Simulation summary

rev-vdW-DF2 run on loss of one O atom from adsorbed HCOOH to the Mo(110) surface, leaving CHOH* and O*, at a chlorine precoverage of 5.3 atoms per nm², slab cell with a surface area of 1.12 nm² (remark: this method missed its lab check on clean surfaces' barriers; the barrier may be too high, as the path starts above the reactants' lowest state; the layer rearranges into a higher form than its reference, and a lower one may exist) finished: ETS − E(separately adsorbed products) = 1.33 eV, transition-state energy relative to that on the clean surface, both referenced to the gas phase = 0.64 eV